DFT results

Within DFT-r2SCAN, an In atom (bonded to 6 O; 3.68 Å from the defect) at interstitial H (charge -1; as H on metal; nearest metals In at 1.8 Å, Zn at 2.0 Å, Zn at 2.4 Å, Zn at 2.5 Å and In at 3.2 Å) in low-density a-InGaZnO4 (ρ = 5.24 g/cm³) (remark: not checked against measurements; a learned potential made the glass; usually not the lowest form at this charge; without the cell's charged background, about 0.2 eV higher per unit of positive charge; with the core hole its sign may differ) is found to have an initial-state chemical shift of the In 1s binding energy from its mean in the defect-free film of -0.29 eV and a defect-induced initial-state shift in the In 1s binding energy of the same atom of -0.24 eV.

A vacancy of O next to a vacancy of Si in α-quartz SiO2 in P3221 (charge +1, spin 1/2, about C1 symmetry, nucleus: O with 2 Si at 1.71 to 1.72 Å, part of the defect, 2.93 Å from the atom with the most spin) was studied in PBEsol on HSE06 geometries (remark: this charge is never the stable one), where its isotropic ¹⁷O hyperfine constant A_iso equals -1.98 MHz, its ¹⁷O dipolar hyperfine coupling T (A∥ = a_iso + 2T) equals -2.69 MHz, its CQ(¹⁷O) equals -7.57 MHz and its local spin population from Voronoi analysis equals 0.016 electrons.